{"compound": "4H-silicon carbide", "space_group": "P6_3mc", "system": "Cu(Si), 4H polytype, charge -1, spin 1, on the hexagonal site of Si, about C3v symmetry, nucleus: C with 3 Si at 1.84 to 1.85 Å and 1 Cu at 2.02 Å, 2.02 Å from the atom with the most spin, mean of 3 alike", "method": "DD-PBE0 on HSE06 geometries", "remark": "not fully relaxed", "¹³C isotropic hyperfine parameter a_iso [MHz]": 27.8, "axial component b of the carbon-13 hyperfine tensor (A∥ = a + 2b) [MHz]": 14.0, "Voronoi atomic spin population ρ [electrons]": 0.311}